Relaxed structures from a DFT study of these cases:
- Si on Ga's site with added H near the interface of SiO2 on the polar faces of GaN
- Si on Ga's site near the interface of SiO2 on the polar faces of GaN

They can include metastable forms and reference structures, such as a clean host or a free molecule. Learned potentials proposed many of the starting structures, and made any amorphous part.

A periodic cell (Ga78H7N75O73Si34, charge +1, net moment 1 μB), relaxed in r2SCAN:
267
Lattice="11.4786 0 0 -0.4415 11.4701 0 0.483 -0.349 25.1699" pbc="T T T"
N 2.315 8.862 0.425
N 8.474 7.215 0.51
N 4.606 11.136 0.594
N 9.395 4.199 0.703
N 6.263 4.899 0.741
N 3.233 5.751 0.716
N 0.13 6.496 0.717
N 5.426 8.029 0.679
N 1.904 0.483 0.839
N 1.024 3.488 0.849
N 10.724 9.58 0.82
N 7.736 10.374 0.842
N 10.328 1.206 0.903
N 7.211 1.946 0.894
N 4.125 2.744 0.965
Ga 10.268 7.752 1.246
Ga 4.084 9.367 1.192
Ga 3.733 0.904 1.338
Ga 8.028 5.447 1.261
Ga 1.892 7.08 1.255
Ga 7.216 8.566 1.308
Ga 1.045 10.108 1.3
Ga 6.772 0.133 1.369
Ga 8.992 2.448 1.432
Ga 2.776 4.016 1.436
Ga 11.135 4.756 1.359
Ga 5.01 6.218 1.357
Ga 0.578 1.722 1.49
Ga 5.894 3.206 1.519
Ga 9.472 10.907 1.484
N 1.911 7.061 3.25
N 10.266 7.79 3.244
N 4.103 9.336 3.201
N 6.769 0.141 3.337
N 3.692 0.91 3.326
N 11.16 4.739 3.324
N 8.073 5.51 3.26
N 4.999 6.269 3.304
N 7.21 8.553 3.268
N 1.036 10.087 3.269
N 0.599 1.698 3.416
N 8.968 2.456 3.391
N 5.882 3.21 3.44
N 2.781 3.996 3.376
N 9.438 10.863 3.413
Ga 3.231 5.789 3.941
Ga 0.134 6.537 3.898
Ga 8.523 7.274 3.924
Ga 5.429 8.068 3.875
Ga 2.362 8.833 3.91
Ga 10.76 9.555 3.934
Ga 7.654 10.335 3.947
Ga 4.559 11.097 3.932
Ga 1.925 0.393 3.95
Ga 10.307 1.188 4.015
Ga 7.206 1.92 4.001
Ga 4.097 2.695 3.996
Ga 1.013 3.491 3.995
Ga 9.39 4.258 3.962
Ga 6.329 5.016 3.971
N 5.447 8.066 5.849
N 1.909 0.391 5.91
N 7.191 1.937 5.946
N 1.017 3.479 5.937
N 9.387 4.263 5.925
N 6.315 5.025 5.936
N 3.254 5.781 5.907
N 0.142 6.532 5.882
N 8.519 7.284 5.904
N 2.371 8.84 5.883
N 10.769 9.564 5.895
N 7.658 10.34 5.914
N 4.565 11.099 5.904
N 10.309 1.179 5.97
N 4.095 2.703 5.958
Ga 6.771 0.144 6.544
Ga 3.668 0.891 6.536
Ga 8.961 2.465 6.533
Ga 5.874 3.236 6.548
Ga 11.165 4.744 6.537
Ga 5.009 6.309 6.536
Ga 1.917 7.055 6.496
Ga 10.286 7.802 6.53
Ga 7.202 8.564 6.508
Ga 4.136 9.32 6.513
Ga 9.442 10.832 6.527
Ga 0.618 1.684 6.561
Ga 2.771 4.008 6.551
Ga 8.065 5.517 6.598
Ga 1.037 10.09 6.565
N 1.942 7.059 8.427
N 6.781 0.15 8.499
N 3.671 0.863 8.486
N 0.641 1.681 8.534
N 8.947 2.463 8.465
N 5.856 3.273 8.51
N 2.765 4.035 8.51
N 11.161 4.719 8.498
N 10.252 7.801 8.492
N 7.103 8.548 8.506
N 4.253 9.236 8.509
N 1.061 10.082 8.545
N 9.46 10.807 8.482
N 8.026 5.509 8.582
N 5.06 6.455 8.568
Ga 10.295 1.179 9.014
Ga 4.076 2.695 9.027
Ga 0.17 6.533 9.014
Ga 7.186 1.961 9.107
Ga 9.386 4.224 9.149
Si 5.49 8.107 9.074
Ga 7.691 10.369 9.134
Ga 4.58 11.104 9.142
Ga 1.932 0.387 9.23
Ga 1.005 3.471 9.183
Ga 3.248 5.827 9.158
Ga 8.505 7.282 9.197
Ga 2.391 8.793 9.165
Ga 10.778 9.54 9.203
Ga 6.255 5.019 9.284
N 5.589 8.211 10.85
N 10.271 1.195 10.892
N 4.008 2.689 10.909
N 0.235 6.517 10.882
N 7.17 1.929 11.047
N 9.361 4.211 11.091
N 3.227 5.764 11.063
N 2.41 8.792 11.07
N 7.781 10.385 11.072
N 4.563 11.122 11.073
H 5.388 7.266 11.164
N 8.507 7.256 11.169
N 10.8 9.479 11.239
N 1.941 0.383 11.288
N 0.934 3.425 11.326
N 6.163 4.905 11.346
Ga 2.758 3.953 11.642
Ga 11.108 4.857 11.648
Ga 6.805 0.134 11.663
Ga 3.771 0.974 11.719
Ga 8.946 2.406 11.67
Ga 5.751 3.003 11.71
Ga 10.355 7.595 11.679
Ga 9.568 10.914 11.667
Ga 0.453 1.535 11.759
Ga 7.997 5.442 11.805
Ga 1.92 7.029 11.771
Ga 7.324 8.658 11.815
Ga 4.138 9.341 11.841
Ga 1.125 9.996 11.906
Ga 4.637 5.593 12.413
H 3.568 4.25 13.077
O 10.611 6.069 13.078
O 10.978 0.33 13.19
O 4.881 2.006 13.187
H 1.772 6.853 13.283
O 6.699 -0.065 13.422
O 8.95 1.983 13.43
O 8.164 5.307 13.586
O 7.327 8.956 13.607
O 1.415 9.704 13.662
O 4.807 6.498 13.94
Si 9.821 0.911 14.258
Si 9.588 5.584 14.269
Si 7.049 10.377 14.364
O 8.506 11.083 14.721
Si 4.926 2.407 14.791
O 5.997 3.649 14.87
O 10.135 4.24 14.952
Si 2.321 9.513 14.97
O 3.498 10.646 14.951
O 3.042 8.067 15.081
O 3.441 2.897 15.225
O 2.798 5.452 15.315
Si 3.86 6.701 15.264
O 9.586 6.818 15.309
O 10.563 1.664 15.478
O 5.385 1.199 15.742
O 0.954 3.493 15.704
O 6.063 10.245 15.655
Si 10.863 3.193 15.945
Si 2.472 3.99 15.939
O 7.309 5.841 16.041
Si 4.698 11.072 15.964
Si 6.731 4.309 16.175
O 1.446 9.694 16.301
Si 8.466 6.932 16.461
O 7.867 3.29 16.693
O 4.703 6.777 16.669
O 8.119 8.505 16.663
O 10.416 9.882 16.86
O 5.584 4.419 17.318
O 10.309 3.341 17.473
O 2.672 4.062 17.513
Si 0.416 9.631 17.514
Si 8.943 9.641 17.497
O 4.212 10.79 17.476
O 8.006 10.947 17.683
Si 5.229 5.883 17.944
O 9.066 6.453 17.882
Si 8.777 3.181 18.046
O 0.492 8.188 18.275
O 0.81 10.821 18.556
O 6.567 6.388 18.746
O 8.532 1.792 18.812
Si 2.692 4.818 18.933
Si 4.81 -0.172 19.009
Si 7.934 0.304 18.998
O 4.039 5.723 19.017
O 9.313 9.189 19.015
O 8.322 4.332 19.099
O 1.408 5.789 19.109
Si 8.11 5.94 19.091
O 6.344 0.306 19.16
O 3.896 1.152 19.244
Si 0.966 7.289 19.544
O 2.745 3.61 19.979
O 3.954 10.059 19.992
Si 1.118 -0.179 20.108
O 2.275 7.985 20.191
Si 3.067 2.068 20.308
O 8.066 11.055 20.341
O 1.611 1.333 20.398
Si 9.361 10.092 20.37
O 8.596 6.583 20.48
O 10.61 11.103 20.52
O 11.222 7.138 20.622
Si 2.825 9.327 20.912
O 1.576 10.344 21.052
Si 9.768 7.353 21.293
O 9.434 8.93 21.477
O 3.987 2.199 21.631
O 5.345 0.041 22.325
O 3.238 8.893 22.43
Si 4.849 1.492 22.784
O 9.688 6.755 22.826
O 5.734 8.967 23.399
O 6.076 2.243 23.547
O 4.927 4.461 23.514
O 11.084 4.586 23.542
O 1.113 7.665 23.515
O 9.781 2.231 23.625
O 8.384 4.431 23.637
O 2.337 5.057 23.558
O 6.989 6.564 23.645
O 1.131 1.197 23.726
O 7.805 -0.244 23.796
O 4.296 6.911 23.796
O 8.328 8.634 23.842
Si 2.3 8.705 23.758
Ga 5.617 10.71 23.76
O 9.931 10.651 23.822
O 3.71 1.076 23.937
Ga 0.769 5.91 23.918
Si 8.546 7.046 23.935
O 1.69 10.218 23.859
Si 9.808 3.772 24.044
Ga 6.622 4.009 23.951
Ga 10.867 0.897 24.091
Si 3.789 5.387 24.085
Si 5.753 7.564 24.074
Si 2.334 0.299 24.245
Si 8.462 10.172 24.237
H 7.667 1.571 25.036
H 1.518 3.091 24.994
H 11.148 9.347 24.972
H 4.68 2.423 25.118

A periodic cell (Ga78H7N75O73Si34, charge +1, net moment 1 μB), relaxed in r2SCAN:
267
Lattice="11.4786 0 0 -0.4415 11.4701 0 0.483 -0.349 25.1699" pbc="T T T"
N 2.302 8.859 0.432
N 8.463 7.21 0.503
N 4.595 11.128 0.596
N 9.384 4.191 0.7
N 6.25 4.891 0.744
N 3.223 5.746 0.718
N 0.12 6.492 0.716
N 5.412 8.022 0.683
N 1.89 0.471 0.845
N 10.711 9.572 0.827
N 7.724 10.369 0.839
N 10.316 1.198 0.904
N 7.198 1.935 0.893
N 1.012 3.479 0.85
N 4.107 2.734 0.963
Ga 10.255 7.743 1.246
Ga 4.07 9.362 1.196
Ga 3.719 0.892 1.339
Ga 8.017 5.442 1.251
Ga 1.881 7.075 1.257
Ga 7.206 8.561 1.3
Ga 1.032 10.099 1.309
Ga 6.758 0.122 1.373
Ga 8.978 2.44 1.427
Ga 2.763 4.008 1.433
Ga 11.124 4.75 1.353
Ga 4.999 6.212 1.358
Ga 0.565 1.712 1.492
Ga 5.878 3.192 1.512
Ga 9.457 10.899 1.485
N 10.254 7.781 3.247
N 4.086 9.331 3.206
N 6.751 0.127 3.343
N 3.678 0.897 3.331
N 11.149 4.73 3.32
N 8.066 5.504 3.25
N 4.989 6.264 3.311
N 1.901 7.051 3.257
N 7.201 8.548 3.26
N 1.027 10.073 3.281
N 0.585 1.682 3.419
N 8.95 2.444 3.386
N 5.864 3.194 3.432
N 2.767 3.986 3.375
N 9.421 10.851 3.415
Ga 6.326 4.996 3.946
Ga 3.217 5.776 3.937
Ga 0.12 6.527 3.898
Ga 8.507 7.27 3.921
Ga 5.421 8.074 3.863
Ga 2.353 8.82 3.927
Ga 10.748 9.547 3.937
Ga 4.542 11.086 3.949
Ga 1.913 0.38 3.959
Ga 10.288 1.177 4.013
Ga 7.189 1.906 3.999
Ga 4.081 2.682 3.995
Ga 0.998 3.477 3.99
Ga 9.377 4.245 3.951
Ga 7.639 10.325 3.956
N 5.444 8.081 5.836
N 1.897 0.371 5.919
N 7.166 1.922 5.942
N 0.998 3.459 5.93
N 9.372 4.246 5.91
N 6.321 4.997 5.908
N 3.255 5.764 5.918
N 0.131 6.52 5.887
N 8.499 7.285 5.903
N 2.366 8.815 5.912
N 10.758 9.557 5.899
N 7.638 10.331 5.926
N 4.544 11.083 5.928
N 10.283 1.165 5.965
N 4.071 2.69 5.959
Ga 5.04 6.307 6.432
Ga 8.935 2.451 6.529
Ga 5.849 3.219 6.544
Ga 2.748 3.987 6.547
Ga 11.146 4.724 6.525
Ga 1.91 7.027 6.504
Ga 10.269 7.798 6.52
Ga 7.186 8.563 6.538
Ga 9.423 10.819 6.533
Ga 6.752 0.136 6.563
Ga 3.65 0.882 6.559
Ga 0.593 1.659 6.554
Ga 8.064 5.509 6.578
Ga 4.132 9.304 6.554
Ga 1.027 10.072 6.582
N 6.753 0.147 8.518
N 3.647 0.861 8.512
N 0.586 1.613 8.514
N 8.904 2.449 8.459
N 5.807 3.263 8.498
N 2.664 3.94 8.504
N 11.124 4.701 8.477
N 8.013 5.515 8.548
N 5.196 6.518 8.474
N 1.917 7.018 8.451
N 10.219 7.81 8.481
N 9.433 10.784 8.486
H 4.18 6.518 8.557
N 7.098 8.566 8.559
N 4.248 9.207 8.57
N 1.056 10.047 8.561
Ga 10.242 1.15 9.016
Ga 0.075 6.528 9.001
Ga 7.144 1.96 9.133
Ga 4.039 2.69 9.088
Ga 9.349 4.21 9.131
Ga 1.91 0.364 9.248
Ga 0.891 3.373 9.204
Ga 8.486 7.282 9.208
Si 5.522 8.14 9.208
Ga 2.38 8.766 9.216
Ga 10.762 9.538 9.223
Ga 7.673 10.378 9.169
Ga 4.555 11.103 9.178
Ga 6.274 4.982 9.258
Ga 2.727 5.583 9.398
N 10.216 1.171 10.889
N 0.228 6.505 10.862
N 3.965 2.751 10.965
N 5.513 8.032 10.966
N 7.111 1.97 11.073
N 9.337 4.202 11.063
N 2.39 8.778 11.114
N 7.732 10.375 11.1
N 4.533 11.136 11.105
N 0.872 3.405 11.22
N 6.195 4.959 11.237
N 3.172 5.727 11.183
N 8.506 7.267 11.166
N 1.922 0.394 11.287
N 10.788 9.477 11.254
Ga 11.084 4.832 11.612
Ga 6.773 0.163 11.694
Ga 3.757 1.016 11.748
Ga 0.412 1.534 11.741
Ga 8.908 2.406 11.67
Ga 5.702 3.111 11.747
Ga 10.345 7.588 11.686
Ga 9.529 10.897 11.687
Ga 8.006 5.45 11.77
Ga 7.253 8.624 11.832
Ga 2.684 3.923 11.871
Ga 4.916 6.3 11.894
Ga 1.864 7.044 11.861
Ga 4.139 9.333 11.866
Ga 1.114 10.017 11.929
O 10.603 6.051 13.04
O 10.979 0.343 13.178
O 4.877 2.058 13.214
O 6.703 -0.064 13.449
O 8.956 1.998 13.431
H 2.657 3.836 13.383
H 1.609 6.915 13.353
O 8.163 5.31 13.554
O 7.344 8.955 13.619
O 4.793 6.462 13.705
O 1.437 9.769 13.684
Si 9.585 5.584 14.243
Si 9.833 0.929 14.257
Si 7.071 10.377 14.376
O 8.531 11.09 14.713
Si 4.969 2.426 14.826
O 6.058 3.65 14.867
O 10.139 4.25 14.936
O 3.131 8.076 14.942
Si 2.383 9.51 14.955
O 3.539 10.663 14.972
Si 3.948 6.693 15.082
O 2.871 5.467 15.249
O 9.624 6.841 15.26
O 3.516 2.898 15.353
O 10.591 1.685 15.465
O 0.987 3.522 15.647
O 5.455 1.202 15.746
O 6.105 10.241 15.68
Si 10.902 3.217 15.921
Si 2.503 4.034 15.912
O 7.397 5.834 16.026
Si 4.746 11.082 15.978
Si 6.789 4.312 16.163
O 1.537 9.601 16.315
Si 8.531 6.955 16.439
O 4.825 6.777 16.481
O 8.193 8.532 16.648
O 7.913 3.284 16.69
O 10.5 9.891 16.855
O 5.634 4.445 17.298
O 10.361 3.375 17.454
O 2.605 4.168 17.492
Si 0.492 9.61 17.517
Si 9.022 9.662 17.487
O 4.263 10.801 17.492
O 8.1 10.981 17.673
Si 5.285 5.949 17.826
O 9.138 6.485 17.861
Si 8.832 3.211 18.035
O 0.522 8.177 18.296
O 0.906 10.805 18.549
O 6.616 6.449 18.656
O 8.601 1.828 18.818
Si 2.758 4.896 18.907
O 4.068 5.859 18.879
Si 4.892 -0.168 19.022
Si 8.018 0.332 18.988
Si 8.145 5.984 19.047
O 9.381 9.211 19.01
O 8.359 4.374 19.07
O 6.428 0.306 19.151
O 1.469 5.821 19.222
O 3.989 1.16 19.272
Si 0.992 7.322 19.594
O 2.942 3.674 19.929
O 4.047 10.056 20.006
Si 1.201 -0.115 20.073
O 2.26 8.082 20.244
O 1.642 1.433 20.274
Si 3.131 2.114 20.273
O 8.158 11.097 20.335
O 8.599 6.63 20.448
Si 9.437 10.117 20.363
O 10.708 11.104 20.511
O 11.232 7.156 20.647
Si 2.882 9.403 20.939
O 1.713 10.514 21.07
Si 9.768 7.376 21.287
O 9.465 8.959 21.479
O 3.955 2.201 21.662
O 5.356 0.046 22.315
O 3.254 8.947 22.467
Si 4.833 1.481 22.791
O 9.667 6.756 22.811
O 5.737 8.964 23.405
O 4.924 4.471 23.508
O 11.069 4.589 23.541
O 1.127 7.649 23.502
O 6.049 2.238 23.569
O 9.774 2.227 23.621
O 8.37 4.423 23.637
O 2.329 5.039 23.564
O 6.977 6.561 23.648
O 1.125 1.199 23.732
O 7.796 -0.242 23.797
O 4.278 6.913 23.798
O 8.321 8.634 23.836
Si 2.292 8.707 23.766
O 9.923 10.649 23.826
Ga 5.608 10.707 23.757
O 3.707 1.028 23.943
Ga 0.765 5.902 23.913
Si 8.534 7.047 23.927
O 1.632 10.2 23.878
Si 9.797 3.768 24.041
Ga 6.609 4.002 23.952
Ga 10.861 0.894 24.09
Si 3.779 5.385 24.084
Si 5.739 7.56 24.076
Si 2.315 0.281 24.248
Si 8.452 10.171 24.233
H 7.653 1.552 25.036
H 1.507 3.077 24.996
H 11.14 9.343 24.98
H 4.666 2.409 25.117

A periodic cell (Ga78H7N75O73Si34, charge +1, net moment 1 μB), relaxed in r2SCAN:
267
Lattice="11.4786 0 0 -0.4415 11.4701 0 0.483 -0.349 25.1699" pbc="T T T"
N 2.293 8.847 0.428
N 8.452 7.196 0.505
N 4.587 11.114 0.597
N 9.373 4.177 0.698
N 6.241 4.873 0.737
N 3.21 5.73 0.706
N 0.11 6.478 0.707
N 5.402 8.007 0.68
N 1.882 0.46 0.844
N 1.001 3.465 0.845
N 10.701 9.562 0.824
N 7.713 10.352 0.847
N 10.306 1.184 0.907
N 7.188 1.921 0.901
N 4.103 2.719 0.965
Ga 1.871 7.061 1.249
Ga 10.247 7.732 1.236
Ga 4.06 9.348 1.193
Ga 3.711 0.879 1.34
Ga 11.114 4.738 1.348
Ga 8.005 5.425 1.25
Ga 4.986 6.193 1.347
Ga 7.192 8.544 1.306
Ga 1.022 10.088 1.306
Ga 6.748 0.108 1.378
Ga 8.97 2.427 1.43
Ga 2.754 3.993 1.424
Ga 0.557 1.7 1.492
Ga 5.871 3.183 1.52
Ga 9.447 10.886 1.49
N 8.048 5.483 3.249
N 1.889 7.042 3.244
N 10.246 7.773 3.236
N 4.076 9.318 3.203
N 3.674 0.881 3.332
N 11.138 4.72 3.314
N 4.972 6.239 3.293
N 7.181 8.527 3.273
N 1.013 10.066 3.278
N 6.745 0.112 3.352
N 0.577 1.671 3.42
N 8.944 2.43 3.39
N 5.86 3.184 3.441
N 2.758 3.97 3.364
N 9.409 10.839 3.423
Ga 3.203 5.763 3.932
Ga 0.112 6.518 3.89
Ga 8.506 7.245 3.901
Ga 5.388 8.037 3.861
Ga 2.339 8.811 3.918
Ga 10.738 9.535 3.937
Ga 1.907 0.37 3.957
Ga 10.283 1.166 4.017
Ga 7.184 1.895 4.004
Ga 4.073 2.67 3.993
Ga 0.99 3.47 3.984
Ga 9.368 4.233 3.951
Ga 6.304 4.993 3.965
Ga 7.629 10.306 3.957
Ga 4.536 11.069 3.953
N 5.39 8.023 5.832
N 1.898 0.37 5.919
N 0.99 3.458 5.921
N 9.365 4.234 5.91
N 6.289 5.002 5.93
N 3.215 5.753 5.892
N 0.114 6.52 5.873
N 8.507 7.249 5.879
N 2.35 8.822 5.894
N 10.745 9.553 5.903
N 7.628 10.286 5.949
N 4.551 11.066 5.939
N 10.284 1.154 5.974
N 7.17 1.904 5.953
N 4.07 2.675 5.952
Ga 7.15 8.479 6.429
Ga 0.604 1.667 6.55
Ga 8.938 2.444 6.533
Ga 5.844 3.21 6.538
Ga 2.744 3.98 6.544
Ga 11.143 4.727 6.522
Ga 4.961 6.268 6.54
Ga 1.892 7.033 6.496
Ga 10.262 7.79 6.524
Ga 9.415 10.811 6.533
Ga 6.758 0.116 6.562
Ga 3.655 0.872 6.561
Ga 8.048 5.488 6.578
Ga 4.114 9.284 6.551
Ga 1.017 10.073 6.577
N 1.914 7.046 8.424
N 6.779 0.154 8.539
N 3.681 0.851 8.514
N 0.66 1.684 8.514
N 8.925 2.454 8.47
N 5.822 3.266 8.491
N 2.734 4.007 8.487
N 11.137 4.719 8.47
N 8.018 5.506 8.549
N 10.222 7.821 8.486
N 6.96 8.316 8.46
N 9.497 10.847 8.496
N 4.972 6.369 8.561
N 4.236 9.193 8.565
H 6.987 9.326 8.576
N 1.044 10.077 8.557
Ga 10.35 1.248 9.022
Ga 0.14 6.53 8.998
Ga 7.141 2.026 9.142
Ga 4.045 2.704 9.069
Ga 9.374 4.227 9.134
Ga 1.934 0.383 9.246
Ga 0.991 3.479 9.191
Ga 3.172 5.766 9.182
Ga 8.513 7.253 9.211
Si 5.352 7.961 9.203
Ga 2.354 8.774 9.188
Ga 10.775 9.538 9.243
Ga 4.566 11.075 9.201
Ga 6.253 5.005 9.254
Ga 7.856 10.859 9.378
N 10.236 1.182 10.899
N 3.979 2.757 10.947
N 0.211 6.531 10.858
N 5.493 8.016 10.959
N 7.123 1.982 11.082
N 9.35 4.216 11.069
N 3.208 5.763 11.091
N 2.388 8.796 11.088
N 4.54 11.14 11.123
N 0.894 3.439 11.209
N 6.205 4.963 11.245
N 8.501 7.287 11.161
N 7.756 10.433 11.182
N 1.929 0.407 11.287
N 10.793 9.49 11.27
Ga 11.102 4.856 11.608
Ga 3.755 1.037 11.744
Ga 0.447 1.582 11.726
Ga 8.923 2.426 11.682
Ga 5.701 3.131 11.747
Ga 10.348 7.598 11.695
Ga 6.739 0.209 11.762
Ga 2.714 3.999 11.8
Ga 8.005 5.457 11.772
Ga 1.889 7.022 11.788
Ga 7.226 8.624 11.806
Ga 9.591 10.919 11.771
Ga 4.896 6.284 11.914
Ga 4.128 9.322 11.858
Ga 1.133 10.019 11.927
O 10.607 6.067 13.046
O 10.997 0.371 13.209
O 4.883 2.054 13.206
H 2.737 3.929 13.32
H 1.663 6.907 13.291
O 8.944 1.988 13.436
O 6.686 -0.035 13.504
O 8.168 5.322 13.555
O 7.311 8.97 13.593
O 4.8 6.454 13.727
O 1.437 9.773 13.684
Si 9.589 5.593 14.246
Si 9.828 0.936 14.277
Si 7.063 10.375 14.388
O 8.537 11.077 14.704
Si 4.961 2.422 14.822
O 6.054 3.644 14.87
O 10.136 4.253 14.937
O 3.122 8.07 14.948
Si 2.379 9.505 14.956
O 3.541 10.653 14.974
Si 3.94 6.688 15.092
O 3.503 2.895 15.33
O 2.859 5.466 15.264
O 9.621 6.842 15.271
O 10.564 1.692 15.493
O 0.978 3.518 15.654
O 6.106 10.236 15.697
O 5.439 1.201 15.752
Si 10.892 3.227 15.934
Si 2.497 4.027 15.911
O 7.39 5.831 16.028
Si 4.741 11.079 15.984
Si 6.782 4.309 16.166
O 1.527 9.603 16.313
Si 8.523 6.95 16.445
O 4.813 6.777 16.494
O 7.906 3.282 16.695
O 8.183 8.528 16.651
O 10.49 9.886 16.856
O 5.627 4.441 17.3
O 10.352 3.39 17.466
O 2.611 4.141 17.494
Si 0.483 9.607 17.515
Si 9.013 9.658 17.491
O 4.255 10.797 17.497
O 8.094 10.978 17.676
Si 5.274 5.943 17.833
O 9.126 6.481 17.87
Si 8.823 3.211 18.043
O 0.513 8.174 18.295
O 0.895 10.803 18.547
O 6.604 6.445 18.665
O 8.596 1.824 18.821
Si 2.747 4.882 18.905
O 4.058 5.844 18.886
Si 4.883 -0.172 19.026
Si 8.011 0.328 18.992
O 9.371 9.205 19.013
O 8.343 4.37 19.079
Si 8.132 5.98 19.056
O 6.421 0.303 19.154
O 1.457 5.812 19.204
O 3.98 1.155 19.273
Si 0.985 7.312 19.587
O 2.92 3.666 19.937
O 4.037 10.051 20.008
Si 1.191 -0.125 20.075
O 2.257 8.066 20.238
O 1.635 1.42 20.284
Si 3.121 2.107 20.277
O 8.149 11.09 20.338
Si 9.428 10.11 20.366
O 8.59 6.625 20.456
O 10.696 11.1 20.512
O 11.226 7.145 20.644
Si 2.873 9.389 20.936
O 1.698 10.493 21.067
Si 9.764 7.369 21.29
O 9.463 8.952 21.482
O 3.953 2.195 21.662
O 5.346 0.034 22.318
O 3.245 8.934 22.464
Si 4.825 1.471 22.793
O 9.664 6.747 22.815
O 5.729 8.953 23.403
O 4.917 4.46 23.498
O 11.06 4.572 23.539
O 2.32 5.03 23.548
O 1.116 7.639 23.499
O 6.041 2.224 23.573
O 9.762 2.212 23.622
O 8.362 4.411 23.633
O 6.969 6.549 23.645
O 1.113 1.186 23.733
O 7.787 -0.255 23.806
O 4.27 6.901 23.791
O 8.312 8.621 23.839
Si 2.282 8.696 23.762
O 9.912 10.635 23.831
Ga 5.599 10.695 23.759
O 3.695 1.022 23.942
Ga 6.601 3.989 23.949
Ga 0.755 5.889 23.905
Si 8.525 7.033 23.927
O 1.625 10.19 23.875
Si 9.787 3.754 24.038
Ga 10.849 0.88 24.093
Si 3.77 5.372 24.073
Si 5.731 7.548 24.073
Si 2.306 0.27 24.248
Si 8.442 10.157 24.24
H 7.641 1.54 25.044
H 1.493 3.06 24.99
H 11.127 9.34 24.978
H 4.672 2.391 25.119
